Simulation summary

crystal  space group  case  theory  remark  result
the gas-phase reaction RhCp(C2H4)2 + H2 → RhH(C2H4)2 + CpH  -  -  ωB97M(2)//PBE0-D3(BJ)  not checked against measurements; far from the other functionals  enthalpy of reaction at 298 K 202.6 kJ mol⁻¹
neon–sodium neutral-atom pair in isolation  -  lowest electronic state found, unrestricted calculation  scalar-relativistic r2SCAN  -  net number of unpaired electrons at 0.8 Å 1; net number of unpaired electrons at 0.9 Å 1; net number of unpaired electrons at 1 Å 1; net number of unpaired electrons at 1.1 Å 1; net number of unpaired electrons at 1.2 Å 1; net number of unpaired electrons at 1.3 Å 1
orthorhombic Si2N2O  Cmc21, no. 36  Fe substitutional on Si, charge -2, spin 2, about C1 symmetry, nucleus: Si with 1 O at 1.64 Å and 3 N at 1.64 to 1.75 Å, 3.04 Å from the atom with the most spin  r2SCAN on HSE06 geometries  -  Voronoi spin population of the atom 0.006 electrons
gaseous HfCl4(PH3)  -  name: tetrachloro(phosphine)hafnium  ωB97M-V//ωB97X-D3(BJ)  -  proportion of Hf 5d character in the extra electron's orbital in the optimised anion structure 54 %; proportion of Cl 3p character in the extra electron's orbital in the optimised anion structure 12 %; proportion of H 1s character in the extra electron's orbital in the optimised anion structure 9 %; proportion of Hf 6s character in the extra electron's orbital in the optimised anion structure 6 %; proportion of P 3p character in the extra electron's orbital in the optimised anion structure 5 %; fraction of the relaxed anion's excess-electron orbital outside the occupied free-atom shells 14 %
cleavage of the BH2–H bond in gas-phase BH3  -  -  PBE0-D3(BJ)//ωB97X-D3(BJ)  not checked against measurements  bond strength (BDE, 0 K) 4.31 eV
a-InGaZnO4 (cooling rate 270 K/ps)  -  O atom (neighbours Ga at 1.89 Å (which has 4 O), Zn at 1.92 Å (4 O), Zn at 2.12 Å (4 O), In at 2.29 Å (4 O); 3.18 Å from the defect) at an O vacancy (charge +1; the missing O was bonded to 2 In and 1 Zn; nearest metals Zn at 1.9 Å, In at 2.2 Å, In at 2.5 Å, Zn at 2.8 Å and Zn at 3.1 Å)  DFT-r2SCAN  a learned potential made the glass; this form is never the stable one in HSE06  s-channel spin population in the atom's projector augmented-wave sphere 0.009 electrons; p-projected spin density integrated over the atomic PAW sphere 0.064 electrons
a Ga vacancy with added H near the interface of amorphous Al2O3 on amorphous InGa3Zn2O8  -  2.2 Å into the amorphous InGa3Zn2O8 from interface 1  DFT-HSE06  one site in one model; the defect moves or rebonds away from this site; not checked against measurements  H binding energy at fixed charge state q = -2 (free-atom reference, positive = bound) 4.87 eV; H binding energy with E_F at the conduction band edge of a-InGa3Zn2O8 (free-atom reference, positive = bound) 3.49 eV
Ir(111) with adsorbed CH2CNCH  -  -  rev-vdW-DF2  -  nearest surface Ir distance from adsorbate C 2.00 Å; carbon–hydrogen bond length in the adsorbate 1.10 Å; longest C-N bond length in the adsorbate 1.38 Å; adsorbate C–C bond length 1.49 Å
disordered RuO2 layer on Ru(0001), with 3.8 OH per nm² (a model of ruthenium's native oxide)  -  RuO4 adsorbed, 1.57 nm² cell  r2SCAN+rVV10  a structure isn't fully relaxed; includes a rearrangement of the surface; its electronic state is in doubt; one patch of a glass that a learned potential made  Δμ per cell on adsorption (positive for positive end outward) -0.12 e Å; adsorption-induced change in work function, ΔW 0.14 eV; adsorption-energy ZPE correction 0.04 eV; entropy change on adsorption (harmonic approximation, 250 °C, 1 bar) -191 J/(mol K)
freestanding (101)-oriented tetragonal ZrO2 (P42/nmc) thin film with a thickness of 5 cation layers  -  Miller indices based on a 3.6 × 3.6 × 5.2 Å unit cell, replacement of 3 O with 2 N, 1 such per 45 Å² cell on each surface  r2SCAN+rVV10  not checked against measurements; it may have no barrier to the lower form; only metastable  surface energy γ (mean of both faces, relative to the crystal and free NH3 and H2O at 0 K) 3.2 J/m2; relative energy ΔE with the bulk m-phase (P21/c) and isolated NH3 and H2O at 0 K as reference states 972.8 meV per cation; E_sub per 2 N replacing 3 O (bare film reference, NH3 source, H2O by-product, negative if favorable) 4.973 eV; energy relative to the most stable structure found for this film 2 meV per cation; magnitude of the vacuum-level offset between the two faces 0.35 eV; ionization energy shift with respect to the bare film (referenced to the bulk band edge, average of both faces) -0.47 eV
gaseous RhHCl2⁺  -  quartet, rearranged, cation of: dichlorohydridorhodium  ωB97X-D3(BJ)  -  ZPE 0.264 eV
Si(001)-2×1:H with one P substituent at the partner site of the first atom's dimer  -  reaction H* + H* → H2(g) (recombinative desorption) at neighbouring atoms of two dimers in one row (Si-H and Si-H), no H bonded to P, surface unit cell of 2.36 nm²  rev-vdW-DF2//r2SCAN+rVV10  r2SCAN+rVV10 missed its lab check on barriers  reaction barrier 2.09 eV; reverse barrier from the adsorbed products -0.09 eV; overall activation energy, largest rise from any state to a later one, with desorption included 2.25 eV
clean (001)-oriented C54 TiSi2 surface  -  O atom (bonded to H and C, and to Ti of the surface) of intact adsorbed acetylacetone (enol), surface coverage 0.64 nm⁻²  r2SCAN ΔSCF on r2SCAN+rVV10 geometries  not checked against measurements; the thin slab distorts; the surface is metastable, as it has a lower form  core-level O 1s binding-energy shift (relative to O bonded to H and C in gaseous Hacac, after adding the adsorbate-free surface's work function) -1.65 eV; initial-state part of the O 1s shift (relative to O bonded to H and C in gaseous Hacac, after adding the adsorbate-free surface's work function) 0.88 eV; final-state (screening) part of the O 1s shift (relative to O bonded to H and C in gaseous Hacac, after adding the adsorbate-free surface's work function) -2.53 eV
α-Al2O3  -  P substitutional on O, charge 0, spin 1/2, about C2 symmetry, nucleus: P with 4 Al at 2.12 to 2.24 Å, part of the defect and with the most spin  r2SCAN on HSE06 geometries  -  Voronoi spin population of the atom 0.634 electrons
the reaction CH3C(CH2)CH2* → tmm* + H* on Ru(0001)  -  tmm: trimethylenemethane  harmonic transition-state theory on optB88-vdW//rev-vdW-DF2  the same calculation in rev-vdW-DF2 missed its lab check on barriers  lg(k_fwd/s⁻¹) at 200 °C 10.5; lg(k_fwd/s⁻¹) at 300 °C 11.0; lg(k_fwd/s⁻¹) at 400 °C 11.3; log10 of the backward rate constant in site⁻¹ s⁻¹ at 300 °C and unit coverages 6.2
gas-phase reaction SiCl(OiPr)3 → SiCl(OiPr)2 + OiPr  -  -  ωB97M-V//PBE0-D3(BJ)  not checked against measurements  bond dissociation enthalpy (BDE) at 298 K 525.4 kJ mol⁻¹; ΔG (298 K, 1 bar) 462 kJ mol⁻¹; ΔG (500 K, 1 bar) 417 kJ mol⁻¹; ΔG (700 K, 1 bar) 372 kJ mol⁻¹